First-principles data

At the r²SCAN level, WSiGe in P3212 shows a lowest optical phonon at the zone centre (negative if imaginary) of 129.1 cm⁻¹. According to PBE+D3(BJ), V₂S₃Se in P3m1 has an energy of formation of -0.9 eV/atom. At the SevenNet-0 (machine-learned potential) level, SnSiGe₂ in Pm (-0.75% biaxial strain in the (100) plane) shows a volume of 25 Å³/atom. At the r²SCAN level, bcc Hf (remark: doubtful: the cell is unstable against strain in DFT) shows an elastic constant C11 of 65.80 GPa, an elastic constant C12 of 123.6 GPa and an elastic constant C44 of 56.93 GPa. According to PBE+D3(BJ), Sn2SSe3 in P-3m1 has a calculated smallest direct gap of 0.855 eV. According to vdW-DF-cx, Ru₃Ni in Immm (at 3 GPa) has a calculated band gap of 0.0 eV. At the GGA-PBEsol level, LiInHf₂O₆ in R3 (-1% uniaxial strain along [0001]) shows an energy relative to the unstrained cell of 0.686 meV/atom and a uniaxial stress, positive in tension of -1.525 GPa. At the PET-MAD-S 1.6 (machine-learned potential) level, PbCdSeTe in R3m shows an energy of formation of -0.6 eV/atom. According to DFT-LDA, P in Cmce (at 0.5 GPa) has a density of states within about 0.2 eV of the Fermi level of 0.071 states/eV per atom. At the GGA-PBE level, ZrCr₃N₄ in Cmmm shows a density of 6.383 g/cm³, a mean distance to the nearest neighbour of 2.105 Å, a lattice constant a of 5.995 Å, a lattice constant b of 8.555 Å, a lattice constant c of 3.076 Å and a mean distance from the Cr site to its 6 nearest neighbours of 2.122 Å. According to r2SCAN+rVV10, Li₄CuFeO₄ in P2/m has a density of states within about 0.2 eV of the Fermi level of 0.322 states/eV per atom, a spin polarisation near the Fermi level of -30.74 % and a largest spin moment on one atom of 2.541 μB. According to GGA-PBEsol, PtNi₃GeSi₃ in Pm (-1% biaxial strain in the (001) plane) has a lattice constant a of 5.215 Å, a lattice constant b of 3.388 Å, a lattice constant c of 5.805 Å, a density of 8.548 g/cm³, a mean distance to the nearest neighbour of 2.315 Å and a shortest distance from Ni to its first shell of neighbours of 2.234 Å. According to HSE, InGaP2 in P-4m2 (on the lattice of InGaAs2) has a calculated band gap of 0.8 eV. When unstrained Ga0.5In0.5P (alloy, F-43m) is measured, the band gap is 1.9 eV (298 K, direct, random alloy (disordered Ga/In)). According to r²SCAN, TiO₂ in P6₂22 has a mean electron mass of 1.21 m_e. Experimentally, TiO2 (anatase, I41/amd) has an electron mass of 1 m_e (smallest effective mass, slightly oxygen-deficient). At the PET-OMat-S (machine-learned potential) level, TaW₄ in C2/m (+1.2% biaxial strain in the (001) plane) shows a volume of 17 Å³/atom. At the WC level, Heusler LiAg₂In (-1% uniaxial strain along [111]) shows a density of states within about 0.2 eV of the Fermi level of 0.279 states/eV per atom and a mean Fermi velocity of 12.38 10⁵ m/s. At the HSE03 level, a sheet of SnPtTe4 (+3.6% biaxial strain in its plane) shows a calculated band gap of 0.3 eV. According to GGA-PBE, cubic KTaO₃ (+2% biaxial strain in the (001) plane, other dimensions held) has a lowest optical phonon at the zone centre (negative if imaginary) of -210.9 cm⁻¹. According to GGA-PBEsol, In₂AsP in P4̄m2 (+2.4% biaxial strain in the (001) plane) has a lowest optical phonon at the zone centre (negative if imaginary) of 58.19 cm⁻¹. At the GGA-PBE level, CuAg₇O₄ in R3̄m (remark: doubtful: it includes the strain energy of another functional's geometry) shows an energy of formation of -0.1 eV/atom. At the GGA-PBE level, MgCuO₂ in R3̄m shows a volume of 10 Å³/atom. According to SevenNet-0 (machine-learned potential), MgCu2ZnO4 in P3m1 has a bulk modulus of 119 GPa. At the PET-OMat-S (machine-learned potential) level, NiCo2Si in Fm-3m shows a volume of 11 Å³/atom. At the rev-vdW-DF2 level, Re₂SSe₂Te in P3m1 shows a density of 9.253 g/cm³, a mean distance to the nearest neighbour of 2.517 Å, a lattice constant a of 3.324 Å, a lattice constant c of 12.94 Å and a mean distance from the Re site to its 6 nearest neighbours of 2.553 Å. According to HSE06@PBE, a two-dimensional structure of Hf₃S₄Se₂ (+0.75% biaxial strain in its plane) has a calculated smallest direct gap of 2.122 eV. According to r²SCAN, Ru₇Ni₃ in Amm2 (-1.6% biaxial strain in the (100) plane) has a volume of 12 Å³/atom. According to GGA-PBEsol, SrCaRu₂O₆ in P4/mmm has a volume of 12 Å³/atom. At the GFN1-xTB (tight binding) level, Ge9Si in I-4m2 (+1.2% shear strain between [001] and [100]) shows an energy relative to the unstrained cell of 0.438 meV/atom and a shear stress of 0.484 GPa. According to MACE-MPA-0+D3(BJ) (machine-learned potential), Sb₄S₃Te₃ in C2/m (-1.5% biaxial strain in the (100) plane) has a volume of 28 Å³/atom. At the PET-OMat-S (machine-learned potential) level, Mg₂SSe in P4̄m2 (+1.2% biaxial strain in the (001) plane) shows a volume of 25 Å³/atom. According to r²SCAN, CoNiSn₂ in Pmc2₁ (on the lattice of CoNiGe2) has a density of states within about 0.2 eV of the Fermi level of 0.269 states/eV per atom. According to PET-OMat-S (machine-learned potential), NaCd₁₃ in Fm3̄c has a shear modulus (Hill average) of 6.32 GPa, a Young's modulus (Hill average) of 17.95 GPa, an elastic constant C11 of 58.81 GPa, an elastic constant C12 of 26.56 GPa, an elastic constant C44 of 2.97 GPa and a Poisson's ratio (Hill average) of 0.420.